1. Fe2AsI (P-6m2), (11-20) surface, 3.7 Å film: GGA-PBEsol surface energy σ 0.39 J/m2
2. (010)-oriented MoP2 surface (Cmc21), film 11.2 angstroms in thickness: revPBE (remark: doubtful: it includes the strain energy of another functional's geometry) surface energy σ 1.11 J/m2